{"compound": "GaRhRuHf", "space_group": "F-43m, no. 216", "system": "+4.5% biaxial strain in the (001) plane", "method": "PET-OMat-S (machine-learned potential)", "remark": "without LO-TO splitting", "highest zone-center phonon [cm-1]": 205}
{"compound": "RhWV2", "space_group": "P4/mmm, no. 123", "method": "PET-OMat-S (machine-learned potential)", "remark": "without LO-TO splitting", "highest zone-center phonon [cm-1]": 299}
{"compound": "Zn2YGe", "space_group": "P4/mmm, no. 123", "system": "+2.4% biaxial strain in the (001) plane, other dimensions held", "method": "PBEsol", "remark": "without LO-TO splitting", "highest zone-center phonon [cm-1]": 203}
{"compound": "RhRuSrAs2", "space_group": "I-4m2, no. 119", "method": "optB88-vdW", "remark": "without LO-TO splitting", "highest zone-center phonon [cm-1]": 255}
{"compound": "MoPt2-type Pt2V", "system": "-2.25% biaxial strain in the (010) plane, other dimensions held", "method": "SG4", "remark": "without LO-TO splitting", "highest zone-center phonon [cm-1]": 262}
{"compound": "ordered In0.375Ga0.625P0.25As0.75", "space_group": "R3m, no. 160", "system": "+2.4% shear strain between [1-100] and [0001]", "method": "r2SCAN", "remark": "without LO-TO splitting", "highest zone-center phonon [cm-1]": 363}
{"compound": "Pb2HfZrO6", "space_group": "P1", "system": "at 3 GPa", "method": "HSE06", "remark": "without LO-TO splitting", "highest zone-center phonon [cm-1]": 807}
{"compound": "Zn4GeSe5", "space_group": "I4, no. 79", "method": "PET-OMAD-S (machine-learned potential)", "remark": "without LO-TO splitting", "highest zone-center phonon [cm-1]": 198}
{"compound": "ordered FrBa0.5Sr0.5F3", "space_group": "Fm-3m, no. 225", "method": "PET-MAD-S 1.6 (machine-learned potential)", "remark": "without LO-TO splitting", "highest zone-center phonon [cm-1]": 417}
{"compound": "Cs3RbAu2P2", "space_group": "Pm", "system": "-3% biaxial strain in the (001) plane", "method": "PBEsol", "remark": "without LO-TO splitting", "highest zone-center phonon [cm-1]": 311}
{"compound": "GaYO2Te", "space_group": "P4mm, no. 99", "method": "PBEsol", "remark": "without LO-TO splitting", "highest zone-center phonon [cm-1]": 495}
{"compound": "CdZn3Se4", "space_group": "P-4m2", "system": "+0.75% biaxial strain in the (110) plane", "method": "HSE06", "remark": "without LO-TO splitting", "highest zone-center phonon [cm-1]": 230}
{"compound": "MgO2", "space_group": "Pa-3", "method": "HSE06", "remark": "without LO-TO splitting", "highest zone-center phonon [cm-1]": 982}
{"compound": "lead metatantalate (PbTa2O6)", "space_group": "P4/mmm, no. 123", "method": "MACE-MPA-0 (machine-learned potential)", "remark": "without LO-TO splitting", "highest zone-center phonon [cm-1]": 857}
{"compound": "ScY2Ag", "space_group": "P4/mmm, no. 123", "method": "HSE06", "remark": "without LO-TO splitting", "highest zone-center phonon [cm-1]": 174}
{"compound": "TlNa2PSe4", "space_group": "I-42m, no. 121", "system": "at 2 GPa", "method": "HSE12s", "remark": "without LO-TO splitting", "highest zone-center phonon [cm-1]": 452}